crystal & symmetry & system & theory & remark & result \\
\hline
α-aluminum oxide & R$\bar{3}$c & pair made of the O self-interstitial and the H interstitial (O$_\text{i}$–H$_\text{i}$), charge +1, C1 symmetry, local vibrational mode: the 2nd highest of 4, a bend or wag of H across its bond to O & HSE06 at r²SCAN's lattice & - & harmonic frequency calculated in the 80-atom host supercell with one k-point 1595 cm⁻¹ \\
clean (2 × 1) Si(001) surface & - & band of the Si-O stretch of OH bonded to Si (mixed with the motion of the slab's own bonds; bend of OH bonded to Si; the higher in wavenumber of 2 such; one mode per cell) at the reacting site after the step H2O(g) → OH* + H* (at the two atoms of one dimer (bare Si and bare Si)), 2.4 nm² cell & r²SCAN+rVV10 & the product may have lower forms & harmonic frequency 883 cm⁻¹; harmonic wavenumber ν̃ of the deuterated analogue (D instead of H) 843 cm⁻¹ \\
gaseous GaHF2⁺ & - & doublet, rearranged, cation of: difluorohydridogallium & ωB97X-D3(BJ) & - & harmonic normal-mode frequency no. 1 of 6 counted from the lowest 129 cm⁻¹; harmonic normal-mode frequency no. 2 of 6 counted from the lowest 285 cm⁻¹; harmonic normal-mode frequency no. 3 of 6 counted from the lowest 298 cm⁻¹; harmonic normal-mode frequency no. 4 of 6 counted from the lowest 520 cm⁻¹; harmonic normal-mode frequency no. 5 of 6 counted from the lowest 730 cm⁻¹; harmonic normal-mode frequency no. 6 of 6 counted from the lowest 3841 cm⁻¹ \\
4H-SiC(0001) covered with hydrogen except at the reacting site & - & band of the bend of SiH bonded to three C (2 modes per cell) at the reacting site before the step Cl* + H* → HCl(g) (at two neighbouring top atoms (Si-Cl and Si-H)), 1.0 nm² cell & rev-vdW-DF2 & less sure, as it couples to atoms that were held & intensity-weighted mean harmonic frequency 763 cm⁻¹ \\
HfO2 & Pca21 & Si on Hf's site next to Si on Hf's site, charge 0, C1 symmetry, local vibrational mode: the highest of 2 found about its light atoms, mostly of atoms other than the defect's Si and Si & PBEsol at r²SCAN's lattice & its lab check passed, but had no case like this & harmonic frequency calculated in the 96-atom host supercell 820 cm⁻¹ \\
α-cristobalite SiO$_2$(101) with a single-silanol density of 4.9 nm⁻² & - & band of the bend of OH bonded to Si (the highest in wavenumber of 3 such; one mode per cell) at the reacting site after the step O-H* + Hf(OMe)4 → O-Hf(OMe)3* + MeOH, 1.6 nm² cell & r²SCAN+rVV10 & such values missed their lab check in r2SCAN+rVV10; the product may have lower forms & harmonic frequency 1077 cm⁻¹; harmonic wavenumber ν̃ of the deuterated analogue (D instead of H) 801 cm⁻¹ \\
GaN (gallium(III) nitride) & - & pair made of the N self-interstitial and Al replacing Ga (N$_\text{i}$–Al$_\text{Ga}$), charge -1, C1 symmetry, local vibrational mode: the 3rd highest of 8, mostly of atoms other than the defect's N and Al & HSE06 at r²SCAN's lattice & may lie within the host's longitudinal optical band & harmonic vibrational frequency 765 cm⁻¹ \\
gaseous TiH2F & - & name: fluorodihydridotitanium & ωB97X-D3(BJ) & - & harmonic normal-mode frequency no. 1 of 6 counted from the lowest 334 cm⁻¹; harmonic normal-mode frequency no. 2 of 6 counted from the lowest 374 cm⁻¹; harmonic normal-mode frequency no. 3 of 6 counted from the lowest 588 cm⁻¹; harmonic normal-mode frequency no. 4 of 6 counted from the lowest 781 cm⁻¹; harmonic normal-mode frequency no. 5 of 6 counted from the lowest 1677 cm⁻¹; harmonic normal-mode frequency no. 6 of 6 counted from the lowest 1738 cm⁻¹ \\
AlN (aluminum nitride) & - & pair made of the H interstitial and a vacancy on the Al sublattice (H$_\text{i}$–V$_\text{Al}$), charge -2, Cs symmetry, local vibrational mode: the 3rd highest of 3, a bend or wag of H across its bond to N & r²SCAN & - & harmonic vibrational frequency 993 cm⁻¹; mode wavenumber in the harmonic approximation (one N 1.03 Å from the defect's H labelled as ¹⁵N rather than ¹⁴N) 989 cm⁻¹ \\
β-Si3N4(0001) with 6.0 NH2 and 6.0 NH per nm² & - & band of the rock of NH2 bonded to Si (the highest in wavenumber of 3 such; one mode per cell) at the reacting site after the step N-H* + Hf(NEtMe)4 → N-Hf(NEtMe)3* + HNEtMe, 1.5 nm² cell & r²SCAN+rVV10 & such values missed their lab check in r2SCAN+rVV10; the product may have lower forms & harmonic frequency 925 cm⁻¹ \\
adsorbate-free Ru(0001) & - & band of the antisymmetric deformation of CH3 bonded to N (mixed with the umbrella of CH3 bonded to N; the higher in wavenumber of 2 such; 2 modes per cell) at the reacting site before the step NMe2* + H* → HNMe2 (earlier: HNMe2 dissociates at a bond to H), 1.0 nm² cell & r²SCAN+rVV10 & such values missed their lab check in r2SCAN+rVV10 & intensity-weighted mean harmonic frequency 1484 cm⁻¹; harmonic wavenumber ν̃ of the deuterated analogue (D instead of H) 1102 cm⁻¹ \\
gaseous CFClBr & - & name: bromochlorofluoromethyl radical & ωB97X-D3(BJ) & - & harmonic normal-mode frequency no. 1 of 6 counted from the lowest 234 cm⁻¹; harmonic normal-mode frequency no. 2 of 6 counted from the lowest 336 cm⁻¹; harmonic normal-mode frequency no. 3 of 6 counted from the lowest 431 cm⁻¹; harmonic normal-mode frequency no. 4 of 6 counted from the lowest 552 cm⁻¹; harmonic normal-mode frequency no. 5 of 6 counted from the lowest 922 cm⁻¹; harmonic normal-mode frequency no. 6 of 6 counted from the lowest 1194 cm⁻¹ \\